First-principles data

a-InGaZnO4 cooled at a rate of 270 × 10¹² K/s, H atom (of a hydroxyl; nearest O at 1.048 and 1.47 Å; its O has In at 2.17 Å (which has 6 O), In at 2.19 Å (3 O)) at interstitial H (charge -1; as a hydroxyl; nearest metals Ga at 2.2 Å, In at 2.6 Å, In at 2.6 Å, Zn at 2.9 Å and In at 3.4 Å) / r2SCAN meta-GGA (remark: such values missed their lab check, which had only other elements; a learned potential made the glass; it may ionize in a larger cell; metals trap two of the electrons, and in HSE06 such forms are almost never as stable as charge +1) / quadrupole coupling C_Q of ²H 0.106 MHz / field-gradient asymmetry η 0.23
non-crystalline In–Ga–Zn oxide with [In]:[Ga]:[Zn] = 5:1:6, H atom (neighbours In at 1.87 Å (which has 5 O), In at 1.90 Å (5 O); nearest O at 2.52 and 2.54 Å) at interstitial H (charge -1; as H on metal; nearest metals In at 1.9 Å, In at 1.9 Å, In at 2.8 Å, Zn at 3.0 Å and Zn at 3.2 Å) / r2SCAN meta-GGA (remark: such values missed their lab check, which had only other elements; a learned potential made the glass; usually not the lowest form at this charge) / quadrupole coupling C_Q of ²H 0.074 MHz / field-gradient asymmetry η 0.02